Calculated properties

ZnMg5GeO8 (Immm)
functional: rigid-ion Morse (force field)
incompressibility: 149 GPa

Pb4IrCo3Nb4 (P-43m)
functional: HSE06
incompressibility: 167 GPa

SrCa3Sc2Ag8Ge6 (Fmm2)
functional: PET-MAD-S 1.6 (machine-learned potential)
incompressibility: 65 GPa

Zn2Ag2TeO6 (C2/m)
functional: MACE-MPA-0 (machine-learned potential)
incompressibility: 67 GPa

Nb2Ta4C5 (C2/m)
functional: PET-OMat-S (machine-learned potential)
incompressibility: 253 GPa

NbCoGe2 (P4/nmm)
functional: PBEsol
incompressibility: 172 GPa

Ti2TaVO8 (Imm2)
functional: PBEsol
incompressibility: 231 GPa

Zr3Au2Zn4 (C2/m)
functional: PET-OMat-S (machine-learned potential)
incompressibility: 109 GPa

Co6V7 (R-3m)
functional: MACE-MPA-0 (machine-learned potential)
incompressibility: 188 GPa

AuCa2O2Cl (R-3m)
functional: HSE06
incompressibility: 63 GPa

Ta5RhPt4 (P4/mmm)
functional: PBEsol
incompressibility: 269 GPa

Mg6S5Se (C2/m)
functional: SevenNet-0+D3(BJ) (machine-learned potential)
incompressibility: 75 GPa